{"formula": "dehydrated amorphous SiO2 with 1.4 free OH groups per nm² and strained, exposed Si atoms", "case": "reaction SiH3Cl → SiH3* + Cl*, in-plane cell area 1.45 nm²", "xc": "ωB97M-V//r2SCAN+rVV10", "remark": "r2SCAN+rVV10 missed its lab check on barriers; one patch of a glass that a learned potential made; the slab has a lower form", "activation barrier (from the adsorbed state) [eV]": 0.69, "transition-state energy (relative to the separated reactants) [eV]": 0.15}
{"formula": "Si(111):H with one H per top Si", "case": "etch step H2O2(g) → H2O (near the surface, with no covalent bond to it) + O (on its neighbour Si and the site's own Si), with the surface's Si-Si (the named bond) parted (the first reaction of H2O2 near the Si-Si back bond of (*Si)3SiF), 1.15 nm² slab cell", "xc": "HSE06-D3(BJ)//r2SCAN+rVV10", "remark": "r2SCAN+rVV10 missed its lab check on barriers; another bond may react more easily", "activation barrier (from the adsorbed state) [eV]": 1.01, "transition-state energy (relative to the separated reactants) [eV]": 0.77, "reverse barrier [eV]": 5.51, "overall barrier (largest rise from any state to a later one) [eV]": 1.01}